First-principles data

1. dissociation of adsorbed Al(CH₃CH(CH₂)CH₃)(CH₂CHCH₂) into adsorbed Al(CH₂CHCH₂) and adsorbed CH₃CH(CH₂)CH₃ on Al/Ir-terminated IrAl(110): optB88-vdW//rev-vdW-DF2 (remark: this method puts whole depositions too far uphill) reaction energy at infinite separation of the adsorbed species 0.42 eV
2. CuAu-ordered GaAlAs₂ (P4̄m2), La-for-Al substitution, an ordered alloy: r²SCAN (remark: this charge state isn't settled) d_min(La–As), q = 0 2.77 Å, distance of the La atom from the lattice site, charge 0 1.02 Å
3. aqueous species TeO₂(OH)₄²⁻, octahedral, singlet: B3LYP-D4/C-PCM with no outer waters shortest bond length from Te to oxo 1.869 Å, longest bond length from Te to oxo 1.888 Å, Te–O distance to the hydroxido ligand 2.047 Å
4. amorphous In-Ga-Zn-O (In:Ga:Zn = 1:3:2), Zn atom (bonded to 4 O; 2.94 Å from the defect) at an O vacancy holding two H (charge +2; as one H on metal and a hydroxyl; the missing O was bonded to 1 In, 1 Ga and 2 Zn; nearest metals Ga at 1.7 Å, Zn at 2.1 Å, Zn at 2.3 Å, In at 2.8 Å and Ga at 3.5 Å): r²SCAN (remark: not checked against measurements; a learned potential made the glass; without the cell's charged background, about 0.2 eV higher per unit of positive charge; with the core hole its sign may differ) Zn 1s binding energy shift in the initial-state approximation, relative to the Zn mean in the pristine film -0.03 eV, initial-state Zn 1s core-level binding energy shift relative to the same atom in the defect-free structure -0.03 eV
5. non-crystalline Ta₂O₅ with 4.7 surface OH groups per square nanometer, reaction O-H* + Ru(acac)3 → O-Ru(acac)2* + Hacac (Ru(acac)3 = tris(acetylacetonato)ruthenium), 1.27 nm² cell: HSE06-D3(BJ)//r²SCAN+rVV10 (remark: not checked against measurements; one patch of a glass that a learned potential made; the slab has a lower form) final-state energy with products adsorbed, relative to reactants at infinite separation -1.71 eV, reaction energy from the separated reactants to the separated products 0.02 eV, byproduct desorption energy, E_des 1.73 eV
6. one Mo atom on free-standing pristine monolayer 1H-NbS2, at the transition state for passing through: rev-vdW-DF2 atom–sheet distance, measured from the sheet's mid-plane 1.06 Å, net Bader charge of Mo 0.96 e, Hirshfeld spin moment of Mo 0.00 Bohr magnetons, net spin magnetization 0 Bohr magnetons, minimum Mo–S separation 2.19 Å, minimum Mo–Nb separation 2.79 Å
7. GaAl7N8 (Cm), Bi on Ga's site, an ordered alloy: r²SCAN d_min(Bi–N), q = +2 2.09 Å, distance of the Bi atom from the lattice site, charge +2 0.02 Å, d_min(Bi–N), q = +1 2.18 Å, distance of the Bi atom from the lattice site, charge +1 0.02 Å, d_min(Bi–N), q = 0 2.23 Å, distance of the Bi atom from the lattice site, charge 0 0.08 Å
8. gas-phase reaction H2O + cyclo[NHSiH2NHSiH2] → NH2SiH2NHSiH2OH, second reactant: a molecular model of a silazane ring of two Si; surface modeled: silicon nitride: transition-state theory with Eckart tunneling on ωB97M-V//ωB97X-D3(BJ) (remark: not checked against measurements; a structure keeps a stray imaginary mode) log10 of the bimolecular rate constant in cm³/(molecule·s) at 100 °C (high-pressure limit) -21.4, log10 of the bimolecular rate constant in cm³/(molecule·s) at 200 °C (high-pressure limit) -19.8, log10 of the bimolecular rate constant in cm³/(molecule·s) at 300 °C (high-pressure limit) -18.6, log10 of the bimolecular rate constant in cm³/(molecule·s) at 400 °C (high-pressure limit) -17.8